Computed values

crystal; space group; theory; result
intermetallic CrNi7; No. 187; r2SCAN meta-GGA; "ρλ along the worst axis 8.92 ×10⁻¹⁶ Ω m²; transport spin polarization -2 %"
Ni3IrTe8; C2/m; r2SCAN+rVV10; ρλ along the worst axis 29.3 ×10⁻¹⁶ Ω m²
ZrRu5Al4; P4/mmm; r2SCAN meta-GGA; ρλ along the worst axis 15.5 ×10⁻¹⁶ Ω m²
Hf2NbRu5B2 (hafnium niobium ruthenium boride); No. 127; r2SCAN meta-GGA; ρλ along the worst axis 31.3 ×10⁻¹⁶ Ω m²